First-principles data

## indium dopant replacing silicon at site 1 of atomic plane 1 (coordinated by 4 Si) at the interface between silicon and amorphous Ti0.50Si0.50, wide sample 4
a tunnelling model on HSE06 (VASP, unrelaxed) results
log base 10 of the area-specific contact resistance in Ω cm²: -8.14

## oxygen on Cu(111) at +2.7% strain
the mean of r²SCAN and BEEF-vdW results
ΔE_ads(O, θ = 1/4 ML): -1.67 eV
differential O adsorption energy from 1/4 to 1/2 ML: -0.455 eV
differential O chemisorption energy (1/2 → 1 ML): 0.951 eV
adsorbate-induced work function change at 1/4 ML: 1.01 eV
wavenumber of the perpendicular mode of adsorbed O at 1/4 ML: 431 cm^-1
energy to exchange the top two layers with adsorbed oxygen: 0.00 eV atom⁻¹

## Σ5(310) grain boundary in Cu with O for its roomy atom and S for its tight atom
LDA (SIESTA, on a learned potential's structure, single-ζ) results
grain boundary specific resistivity: 1.698 fΩ m²

## P jump along Si(0)-Si(2+)-O in SiO2/Si(110) interface model A (entry 40, Si-Si bond length 2.33 Å, Si-O-Si bond angle 145°) with an applied strain of +0.9% and a net charge of +1
PET-MAD (a learned potential) results
net energy change on hopping: 1.19 eV
diffusion barrier: 2.30 eV

## S-decorated Ru (10-13) grain boundary (interstitial site 1 + loose substitutional site)
PET-MAD (a learned potential) results
average segregation energy per defect: -0.749 eV
grain boundary energy (GBE): -0.454 J/m²
excess volume Vex: 1.25 Å

## C impurity occupying Ge site 3 in the amorphous Ni0.50Ge0.50 contact film on Ge (sample 1, neighbouring atoms: 1 Ni and 3 Ge)
r²SCAN (VASP, relaxed) results
ΔE_seg (bulk reference): -0.644 eV
change in n-type Schottky barrier height: 0.0125 eV
dopant-induced volume change: -19.0 Å3

## B hopping along Si⁰-Si²⁺-O at a Si(001)/SiO2 interface, model A (entry 47: Si-Si 2.36 Å, Si-O-Si 147°) with charge +1
HSE06 (CP2K, on a learned potential's structure) results
E_form vs. the atom in crystalline Si and a host of equal charge: 1.91 eV
diffusion barrier: 1.29 eV

## oxygen on the (111) face of rhodium subjected to -2% strain
PET-MAD (a learned potential) results
ΔE_ads(O, θ = 1/4 ML): -2.78 eV
differential O adsorption energy from 1/4 to 1/2 ML: -2.28 eV
differential O chemisorption energy (1/2 → 1 ML): -0.976 eV
wavenumber of the perpendicular mode of adsorbed O at 1/4 ML: 532 cm^-1

## C jump along Si(1+)-Si(1+)-O at the SiO2/Si(110) interface (model D, entry 20: 2.33 Å Si-Si bond, 130° Si-O-Si angle)
PET-MAD (a learned potential) results
ΔEf referenced to the same atom in the Si crystal: 4.60 eV
diffusion barrier: 0 eV

## (20-21) ruthenium grain boundary with nitrogen and carbon in interstices 1 and 3, respectively, and fluorine replacing the host atom at the spacious site
PET-MAD (a learned potential) results
average segregation energy per defect: -0.831 eV
excess volume Vex: 1.33 Å

## sample 14 of Si0.5Ge0.5 contacted by amorphous Ti0.50(Si,Ge)0.50 with the Si atom at site 1 of plane 4 (adjacent to 2 Ge and 2 Si) replaced by P
PET-MAD (a learned potential, unrelaxed) results
ΔE_seg (bulk reference): -0.0614 eV

## O2 with 1/4 ML coadsorbed oxygen on a W(110)-supported Cd monolayer at +6% strain
PET-MAD (a learned potential) results
ΔE‡(O2 dissociation): 0.00 eV
O2 dissociative chemisorption energy: -5.85 eV

## selenium atom replacing silicon at film site 2, with 4 titanium and 2 silicon neighbours, in wide sample 3 of an amorphous Ti0.50Si0.50 contact to silicon
r²SCAN results
dopant-induced volume change: 4.78 Å3
energy remaining after the dopant is removed: 0.00013 eV
unsigned residual change in volume following dopant removal: 0.59 Å3

## oxygen on a monolayer of Al on Ir(111) at +0.8% strain
r²SCAN (VASP, free layers: 2, k points: 12, layers: 5, spin orbit: False) results
ΔE_ads(O, θ = 1/4 ML): -5.14 eV
differential O adsorption energy from 1/4 to 1/2 ML: -5.03 eV
differential O chemisorption energy (1/2 → 1 ML): -5.33 eV
adsorbate-induced work function change at 1/4 ML: 0.18 eV
wavenumber of the perpendicular mode of adsorbed O at 1/4 ML: 489 cm^-1

## atomic oxygen on the Hf monolayer supported on Zr(0001) at a strain of +2.2%
PET-MAD (a learned potential) results
ΔE_ads(O, θ = 1/4 ML): -7.49 eV
differential O adsorption energy from 1/4 to 1/2 ML: -7.04 eV
differential O chemisorption energy (1/2 → 1 ML): -6.55 eV
wavenumber of the perpendicular mode of adsorbed O at 1/4 ML: 443 cm^-1

## oxygen on the (111) face of iridium subjected to +2% strain
PET-MAD (a learned potential) results
ΔE_ads(O, θ = 1/4 ML): -2.89 eV
differential O adsorption energy from 1/4 to 1/2 ML: -2.26 eV
differential O chemisorption energy (1/2 → 1 ML): -0.982 eV
wavenumber of the perpendicular mode of adsorbed O at 1/4 ML: 449 cm^-1

## In_Si at the a-Ni0.50Si0.50/Si contact (plane 5, site 1, 4 Si neighbours, sample 4)
r²SCAN (VASP, relaxed, spin orbit: False) results
ΔE_seg (bulk reference): -0.0242 eV
change in n-type Schottky barrier height: 0.332 eV
dopant-induced volume change: 6.31 Å3

## Ir Σ17(223) GB with H_i (site 2) + C_i (site 3) + N_Ir (loose site) + P_Ir (tight site)
LDA (CP2K, unrelaxed, minimal basis) results
grain boundary specific resistivity: 0.5966 fΩ m²

## O/Pt(111) at +2% strain after exposure to 10 L of O2 at 450 K
kinetic Monte Carlo on the mean of r²SCAN and BEEF-vdW results
surface coverage of O atoms: 0.17 ML

## atomic oxygen on the Re monolayer supported on Pt(111) at a strain of +7.5%
PET-MAD (a learned potential) results
ΔE_ads(O, θ = 1/4 ML): -6.22 eV
differential O adsorption energy from 1/4 to 1/2 ML: -5.09 eV
differential O chemisorption energy (1/2 → 1 ML): -2.86 eV
wavenumber of the perpendicular mode of adsorbed O at 1/4 ML: 391 cm^-1

## Ru (20-23) GB structure 2 with O_i at each of sites 1, 2 and 3
PET-MAD (a learned potential) results
average segregation energy per defect: -1.90 eV
grain boundary energy (GBE): -1.39 J/m²
excess volume Vex: 0.995 Å

## a Σ9(114) grain boundary in Mo with O in hole 1
PET-MAD (a learned potential) results
average segregation energy per defect: -2.10 eV
grain boundary energy (GBE): 0.25 J/m²
excess volume Vex: 0.402 Å

## Se hopping along O-Si⁴⁺-O in amorphous SiO2, model B (around 110: Si-O-Si 144° and 135°) at -2.1% strain with charge -1
HSE results
E_form vs. the atom in crystalline Si and a host of equal charge: -0.483 eV
net energy change on hopping: 2.40 eV
diffusion barrier: 2.40 eV

## Sb_Si at the a-Ti0.50Si0.50/Si contact (plane 2, site 1, 4 Si neighbours, sample 15)
a tunnelling model on HSE06+SOC results
log base 10 of the area-specific contact resistance in Ω cm²: -9.21